According to r²SCAN, C1 Ge7 Si6 (space group R3m, #160) (pressure: 4 GPa) has a volume strain ε_V of -4.077 %. At the DFT-LDA level, Hg4 Se2 Te3 Zn1 (space group R3m, #160) (sheared by +3% between the [0001] and [11̄00] axes) shows a calculated bandgap of 0.00 eV. According to r²SCAN, Co4 Ge3 Hf1 (space group I4/mmm, #139) (remark: doubtful: it relaxed to a cell whose proportions differ from the given one's by over 8%) has a volume per atom of 12.9 Å3/atom. At the SevenNet-l3i5 (machine-learned potential) level, Co6 Fe4 Pd5 Pt1 (space group P1̄, #2) shows a bulk modulus B_0 of 152 GPa. According to optB88-vdW, In1 La1 O6 Pt1 (space group P312, #149) has a volume per atom of 14.7 Å3/atom. According to GGA-PBEsol, Cu1 In1 Pd2 (space group P4/mmm, #123) has a volume per atom of 14.9 Å3/atom. According to GGA-PBEsol, Lu2O2Cl5 (space group Cmmm) has a heat of formation of -1.58 eV/atom. At the GGA-PBEsol level, Co2 Ge1 Si1 Ta2 (space group Pm, #6) shows a volume per atom of 13.9 Å3/atom.